[HSE06] LiBi₄Cu₃W₈O₃₂ in No. 2: formation energy = -1.79 eV atom⁻¹
[r2SCAN] TiNiSi-type LaPtSn in No. 62: formation energy = -1.15 eV atom⁻¹
[HSE06] ZnNiSi₂O₆ in No. 15: formation energy = -2.35 eV atom⁻¹
[r2SCAN] NaLiAg₂Ge₂ in No. 44: formation energy = -0.13 eV atom⁻¹
[r2SCAN] Pt₅Sn₂ in No. 123: formation energy = -0.39 eV atom⁻¹
[r2SCAN+rVV10] BaInP in No. 62: formation energy = -0.96 eV atom⁻¹
[r2SCAN+rVV10] BiGe₄Te₅ in No. 71: formation energy = 0.00 eV atom⁻¹
[r2SCANh] NiSi₆₄ in No. 166: formation energy = 0.01 eV atom⁻¹
[r2SCAN+rVV10] L12 Pd3Sn in Pm-3m: formation energy = -0.53 eV atom⁻¹
[r2SCAN+rVV10] Sc₄AsS₂ in No. 63: formation energy = -1.71 eV atom⁻¹
[r2SCAN+rVV10] Sc₁₁Mg₉Ni₄ in No. 65: formation energy = -0.18 eV atom⁻¹
[r2SCAN] Co₇Ge₈WTe₈ in No. 1: formation energy = -0.03 eV atom⁻¹
[HSE06] Ga2VO4 in P4122: formation energy = -2.14 eV atom⁻¹
[r2SCANh] ordered Mg₁.₈₇₅Cd₀.₁₂₅C in No. 216: formation energy = 0.21 eV atom⁻¹
[r2SCAN] TiIr in No. 221: formation energy = -0.85 eV atom⁻¹
[HSE06] Mg₂CdZn₂S₅ in No. 119: formation energy = -1.16 eV atom⁻¹
[r2SCAN] TiTaSi in Fmmm: formation energy = -0.69 eV atom⁻¹
[r2SCAN] Zr₃Bi₂Te in No. 63: formation energy = -0.66 eV atom⁻¹
[r2SCAN+rVV10] Hg₄MnAl₂Te₈ in No. 119: formation energy = -0.34 eV atom⁻¹
[r2SCAN] CsYF₄ in No. 63: formation energy = -3.95 eV atom⁻¹
[r2SCAN] RbAuSeS2 in C2/c: formation energy = -0.55 eV atom⁻¹
[PBEsol] Ba₇ScW₈O₃₂ in No. 1: formation energy = -2.65 eV atom⁻¹
[r2SCAN] CaSbO₃ in No. 4, spin polarisation off: formation energy = -2.22 eV atom⁻¹
[r2SCAN+rVV10] SnB₂S₄ in No. 66: formation energy = -0.47 eV atom⁻¹